First-principles data

- the aqueous cleavage of the Si-N bond of Si(OH)3-NH2 (a cluster model of silicon nitride) by water (helped by HF), 3 further explicit waters, etchant at 1 mol/L, associative path: PBE0-D3(BJ)/SMD//B3LYP-D4 (remark: this method missed its lab check; the change with temperature is unreliable; another path, with a much lower barrier, may be taken instead; ωB97M-V's Si-N barriers are far below those from measured etch rates) log10 of the Eyring rate constant per bond (s⁻¹) at 80 °C and 1 M etchant 9.0
- reaction Ir(MeCp)(cod)* → Ir(cyclo[C(CH2)CHCHCHCH])(cod)* + H* on Ir(211), cod: 1,5-cyclooctadiene: harmonic transition-state theory on RPBE//rev-vdW-DF2 log10 of the rate constant of the forward reaction in s⁻¹ at 200 °C 7.5, log10 of the rate constant of the forward reaction in s⁻¹ at 300 °C 8.4, log10 of the rate constant of the forward reaction in s⁻¹ at 400 °C 9.1, log10 of the reverse rate constant in s⁻¹ at 300 °C, per site at unit coverages 1.1, log10 of the reactive sticking coefficient at 300 °C -1.2
- hydroxylated (-111) face of monoclinic-phase HfO2 bearing 2.3 terminal and 2.3 bridging OH groups per square nanometer, surface Hf atom (bonded to 6 O, and to O of the adsorbate; 2.0 Å below the adsorbate-free surface's top heavy atom) beside intact adsorbed acetone, 0.76 nm⁻² coverage: PBEsol ΔSCF on r2SCAN+rVV10 geometries (remark: its lab check passed, but had no case like this; its calibration, in a metal, may not carry over; a bond of the surface opens; less sure for a transition metal in a compound) Hf 4f7/2 core-level binding energy (CLBE, from the surface's pre-adsorption vacuum level, aligned to one measured peak) 20.94 eV
- indium gallium oxide (amorphous, 1 In per 1 Ga), In atom (bonded to 6 O; 3.52 Å from the defect) at an O vacancy holding two H (charge +2; as one H on metal and a hydroxyl; the missing O was bonded to 1 In and 2 Ga; nearest metals Ga at 1.6 Å, In at 2.1 Å, Ga at 2.7 Å, Ga at 3.0 Å and In at 3.2 Å): LAK on r2SCAN geometries (remark: such values missed their lab check, which had only other elements; a learned potential made the glass) ¹¹⁵In NQCC (C_Q) -252 MHz
- an O vacancy near the interface of HfO2 on Si(001), 0.3 Å into the amorphous HfO2 from interface 1, the upper (001) face of Si against HfO2, total charge 0, reaction: among the atoms of the O vacancy + H2, a step that breaks Si-H, Si-H and O-Hf and forms Si-H and Si-H: RPBE + transition-state theory with a kT/h prefactor (remark: one path at one site in one model; a more direct path may be much lower; not checked against measurements) log10 of the zero-point-energy-corrected forward reaction frequency in Hz (s⁻¹) at 125 °C 2.3, log10 of the zero-point-energy-corrected forward reaction frequency in Hz (s⁻¹) at 400 °C 6.8, log10(k_rev/s⁻¹) with zero-point energy correction at 125 °C 6.1, log10(k_rev/s⁻¹) with zero-point energy correction at 400 °C 9.1
- zirconium mononitride (#225), bound F–vacancy pair, with the vacancy on the N site,, fluorine with 6 Zr in its first coordination shell: DFT (r2SCAN) shortest F-Zr interatomic distance 2.46 angstrom, d(F–V_N) with the vacancy at the nearest ideal N site 0.00 angstrom
- gaseous AlF3(NHMe2)⁻, doublet, in loosely held pieces, anion of: (dimethylamine)trifluoroaluminium: ωB97X-D3(BJ) (remark: the ion is at best metastable) ZPVE 2.740 eV
- 2H-tungsten disulphide, substitutional copper impurity at the tungsten site (Cu(W)): DD-RSH-CAM (remark: this method missed its lab check on levels) zero-phonon line for electron capture in charge state 0 1.08 eV, reorganisation energy λ for electron capture by a centre of charge 0 0.05 eV, PL peak position for radiative electron capture by the 0 charge state 1.03 eV, emission FWHM at room temperature for electron capture in charge state 0 0.12 eV
- the gas-phase dissociative ionization e⁻ + HfEtCl2 → HfCl2 + C2H5⁺ + 2 e⁻: ωB97M-V//ωB97X-D3(BJ) (remark: not checked against measurements) thermodynamic energy threshold E_thr at 0 K 10.78 eV
- In-N bond breaking by H3PO4(aq) in InN modeled as an In(OH)2(H2O)-NH2 cluster, explicit solvation by 3 further H2O, 1 mol dm⁻³ etchant, mechanism in which the metal first coordinates the new ligand: ωB97M-V/C-PCM//B3LYP-D4 (remark: this method missed its lab check; the change with temperature is unreliable; the metal has fewer neighbors than in many solids, so may react far more easily than its film; the metal may hold too few waters; ωB97M-V's barriers on metals are below measured ones) log10 of the Eyring rate constant per bond (s⁻¹) at 80 °C and 1 M etchant 2.9, log10 of the Eyring rate constant per bond (s⁻¹) at 160 °C and 1 M etchant 4.7
- gas-phase dissociative ionization e⁻ + Zn(NEtMe) → Zn⁺ + NEtMe + 2 e⁻: B2GP-PLYP-D3(BJ)//ωB97X-D3(BJ) (remark: not checked against measurements) thermodynamic energy threshold E_thr at 0 K 9.73 eV
- Ti(N(CH3)2)N adsorbed on N/Ti-terminated TiN(100): rev-vdW-DF2 (remark: this method missed its lab check) E_f (vs. Ti(s), CH4(g), NH3(g), H2(g)) 1.00 eV
- SiO2 (amorphous, ordinary density, from bond switching), reaction Si-O + NH3 → Si-NH2 + H-O of one molecule with one Si-O bond, bond with min. ETS among those tested: r2SCAN+rVV10 (remark: barely checked against measurements; the glass is a bond-switching model; probably about 0.2 eV too low, to judge by coupled cluster on molecules) reaction barrier measured from the molecule's most stable state beside the bond 1.04 eV
- Ru (0001), bare, bis(cyclopentadienyl)ruthenium adsorbed on a full inhibitor layer of (dimethylamino)trimethylsilane (bound by SiMe3(NMe2) → SiC5H14N* + ½ H2; 1.9 per nm²), in-plane cell area 1.57 nm²: optB88-vdW//r2SCAN+rVV10 (remark: not checked against measurements) energy of molecular adsorption, with negative values meaning bound -0.67 eV
- the (110) twin boundary in MnP-type NiSi: r2SCAN + Landauer transport (remark: this method missed its lab check on pure metals' clean boundaries) area-specific resistance 1.17 fΩ m², 1 − T̄ (T̄ = mean electron transmission probability) 41.4 %, Landauer–Büttiker conductance per unit area 0.3545 ×10¹⁵ S/m²
- an O vacancy in amorphous In-Ga-Zn oxide (In:Ga:Zn = 4:2:3), mean over O sites bonded to 1 In + 2 Ga: DFT (r2SCAN) (remark: a learned potential made the glass; not checked against measurements) ΔE relative to the O-site average, q = +2 0.04 eV
- Ti2AlN (#194), Mo(i) diffusion: DFT (r2SCAN) local magnetic moment on Mo in the transition state 0.0 μB, transition-state relaxation volume 14.1 Å3, d_min(Mo-Al) at the TS 2.42 angstrom, d_min(Mo-Ti) at the TS 2.51 angstrom
- silicon, titanium at an interstitial site (Ti(i)), N↑ − N↓ equivalent to 2 μB at q = +2 and 3 μB at q = +1: DD-r2SCAN + one-dimensional multiphonon theory with HSE06 coupling (remark: this level is far from its measurements; from an extrapolated curve; depends on where the coupling is taken; such values missed their lab check badly, and real capture can be far faster) hole trapping cross-section at room temperature, direct multiphonon mechanism, trap charge +1 before capture 6.9e-18 cm²
- diffusion of the Ni vacancy along the coincidence interface of Si-terminated NiSi2(111) with Si-terminated 3C-SiC(111), 9:13 surface unit cells, twist angle 13.9°, in-plane strain in SiC of 2.9% and 2.9%: DFT (PBEsol) (remark: the same calculation in r2SCAN missed its lab check; an idealized interface) segregation energy relative to the same defect in bulk NiSi2 (negative = favourable) -0.50 eV
- RuAl (Pm-3m), free-standing 2.95 nm thick (110) film, 14 atomic layers, 300 K, current along [1-10]: PBEsol on rescaled r2SCAN geometries (remark: not checked against measurements; functionals differ widely on its moments) G_ball/W (ΔEF = -0.2 eV) 39.2 G₀/nm, G_ball/W (ΔEF = -0.1 eV) 37.5 G₀/nm, G_ball/W (ΔEF = +0.1 eV) 32.5 G₀/nm, G_ball/W (ΔEF = +0.2 eV) 28.7 G₀/nm
- ScNi2Si2 (I4/mmm): DFT (r2SCAN) (remark: not checked against measurements) open-sheet share of the Fermi surface area 71 %, contribution of closed hole sheets to the total Fermi surface area 29 %
- beta-silicon nitride, rhodium at an interstitial site (Rh(i)), in the q = -1 charge state: DFT (r2SCAN) (remark: such values missed their lab check; the frozen core may make Si's shifts 10 to 20% too large) initial-state Si 2p BE shift vs. pristine bulk (one atom, 2.5 Å from defect center) -0.62 eV, initial-state Si 2p BE shift vs. pristine bulk (one atom, 2.6 Å from defect center) -0.47 eV, initial-state Si 2p BE shift vs. pristine bulk (one atom, 2.7 Å from defect center) -0.37 eV, initial-state chemical shift of the Si 2p binding energy with respect to the defect-free host, averaged over 2 atoms located 3.0 Å from the center of the defect -0.43 eV, initial-state Si 2p BE shift vs. pristine bulk (one atom, 3.1 Å from defect center) -0.40 eV, initial-state chemical shift of the Si 2p binding energy with respect to the defect-free host, averaged over 2 atoms located 3.9 Å from the center of the defect -0.50 eV
- rutile TiO2 supercell (16 formula units) containing 1 oxygen vacancy and 2 Al substituting for Ti, (110) film held at 50% of the full epitaxial strain for a SnO2 substrate, most favorable configuration found, Cm (No. 8), ideal rutile coordinate system with a ≤ b: r2SCAN+rVV10 (remark: not checked against measurements; the rutile cell can't hold a distortion that may lower it; for one orientation of the dopants) length of lattice vector a 4.566 angstrom, cell parameter along the b axis 4.566 angstrom, unit-cell dimension c 3.071 angstrom, Vf.u. 32.00 Å3, maximum deviation from 90° of the angles between lattice vectors 1.2 degrees
- freestanding (011)-oriented ZrO2 thin film 8 cation layers thick, cut from the ferroelectric orthorhombic Pca2_1 phase, spontaneous polarization along c, positive termination gains 2 F⁻ and negative termination has 2 O swapped for F, both per 38 Å²: r2SCAN+rVV10 (remark: not checked against measurements; it may have no barrier to the lower form; only metastable) layer-resolved ECoN, cation layer 1 from the positive (P+) polar surface 5.5, layer-resolved ECoN, cation layer 2 from the positive (P+) polar surface 6.7, layer-resolved ECoN, cation layer 3 from the positive (P+) polar surface 6.6, layer-resolved ECoN, cation layer 4 from the positive (P+) polar surface 6.9, layer-resolved ECoN, cation layer 5 from the positive (P+) polar surface 6.9, layer-resolved ECoN, cation layer 6 from the positive (P+) polar surface 6.7